Simulation summary

Compound & Symmetry & System & Method & Remark & Result \\
\hline
AuAsO2 & C2/m & - & LDA & doubtful: it includes the strain energy of another functional's geometry & formation energy per atom -0.80 eV/atom \\
Sr2SnS3 & C2/c & - & GW (G0W0@HSE06) & - & computed bandgap energy 3.02 eV \\
C4H3Cl2NS & P21/c & at 6 GPa & HSE06+D3(BJ) & - & electron band mass 1.12 m_e \\
Hf4NiPd7Zn4 & P-43m & - & HSE06 & - & computed bandgap energy 0.00 eV \\
Sc5Ni & C2/m & at 8 GPa & r²SCAN & - & unit-cell parameter a 10.71 angstrom; cell length b 3.239 angstrom; lattice parameter c 7.283 angstrom; density ρ 4.006 g/cc; average nearest-neighbor distance ⟨d_NN⟩ 2.721 angstrom; minimum first-shell distance around Sc 2.598 angstrom \\
In2AlBN4 & Pm & - & HSE06 & - & computed lowest direct bandgap 1.983 eV \\
Ba2MnZnO2SeS & P3m1 & - & HSE06 & - & largest atomic spin magnetic moment 4.466 Bohr magnetons \\
CdSn2Te3 & I4/mmm & - & r²SCAN & - & formation energy per atom -0.30 eV/atom \\
NbAlCo & P63/mmc & on the lattice of NbRuCo & PBEsol & - & computed bandgap energy 0.00 eV \\
V4AuAlGe2 & P-6m2 & - & HSE06 & - & mean atomic volume 14.4 Å^3/atom \\
YPt7 & Fm-3m & - & MN12-SX & - & computed bandgap energy 0.00 eV \\
ordered MgSnSe1.5Te0.5 & Amm2 & - & rVV10 & - & formation energy per atom -0.59 eV/atom \\